{"formula": "monoclinic zirconium(IV) oxide", "case": "zirconium-site cadmium, net spin 1 μB at charge +1 and 0 μB at charge 0", "xc": "HSE06", "remark": "the same atoms are lower as another defect; from an extrapolated curve; such values missed their lab check", "Franck–Condon relaxation energy in charge state +1 after a vertical transition from charge state 0 [eV]": 1.06, "Huang–Rhys factor for lattice relaxation after the charge-state change 0 → +1, evaluated in charge state +1": 27}
{"formula": "hafnium(IV) oxide", "sg": "Pca2_1, No. 29", "case": "oxygen-site carbon, on the O site with 4 Hf neighbours at a mean 2.18 Å, net spin 0 μB at charge +6 and 1 μB at charge +5, in a metastable form at charge +5", "xc": "HSE06", "remark": "it has rearranged away from the named sites; one charge is never the lowest (negative U); an unsure charge correction; a lower structure may be missing; such values missed their lab check", "Franck–Condon relaxation energy in charge state +6 after a vertical transition from charge state +5 [eV]": 1.23, "Huang–Rhys factor for lattice relaxation after the charge-state change +5 → +6, evaluated in charge state +6": 35, "ħω_eff, charge state q = +6, along the +6/+5 configuration coordinate [meV]": 30, "Franck–Condon relaxation energy in charge state +5 after a vertical transition from charge state +6 [eV]": 1.06, "Huang–Rhys factor for lattice relaxation after the charge-state change +6 → +5, evaluated in charge state +5": 30, "ħω_eff, charge state q = +5, along the +6/+5 configuration coordinate [meV]": 29}